First-principles data

SrMn2Cl6 (P-31m); r²SCAN+SOC; orbital moment per Mn atom (M ∥ c): 0.004 Bohr magnetons; orbital moment μL of Mn with magnetisation parallel to [1 1̄ 0]: 0.004 Bohr magnetons
Rh₂Pd₃Pt₃ (Immm, No. 71); r²SCAN+SOC; orbital moment μL of Rh for spins parallel to the a axis: 0.072 Bohr magnetons; μ_orb of Rh (spins ∥ b): 0.070 Bohr magnetons